A neutral Pt-site vacancy (V_Pt) in Pt₃In₈Ga (Pm3̄m, No. 221) (24-atom cell) was studied in r2SCAN, where its DOS within ~0.4 eV of E_F equals 0.337 states/eV per atom. CaAgTeCl (C2/m, No. 12) was studied in r2SCAN+D3(BJ), where its volume per atom equals 26.1 Å³/atom. Within r2SCAN, the (111) surface of vacancy-ordered double perovskite Cs2TeCl6 (Fm-3m) (12.0 Å film) is found to have a ⟨d_NN⟩ of 2.801 Å, a film thickness measured between the outermost atomic centers of 9.056 Å and a shortest interatomic distance d_min of 2.544 Å. A neutral Sn-site vacancy (V_Sn) in HfSnTe₄ (Cmc2₁, No. 36) (36-atom cell, from the pure elements) was studied in PET-MAD-S 1.6 (machine-learned potential) (remark: doubtful: it includes the strain energy of another functional's geometry), where its defect formation energy equals 1.53 eV. Within vdW-DF3-opt1, a neutral P self-interstitial (Pᵢ) in NaInP (C2/m, No. 12) (36-atom cell, from the pure elements) (remark: doubtful: it includes the strain energy of another functional's geometry) is found to have a defect formation energy of 0.85 eV. Within PBEsol, La3GaO (C2/m) is found to have a B_0 of 34 GPa. Hg substituting for Ga in Ba2PtPdGa6 (R-3m) (1 in 18) was studied in r2SCAN+rVV10+SOC, where its DOS within ~0.4 eV of E_F equals 0.292 states/eV per atom. Within r2SCAN+D3(BJ), a sheet of ScInS₃ (Cmc2₁, No. 36) (2 layers) is found to have an ionization energy of 6.72 eV.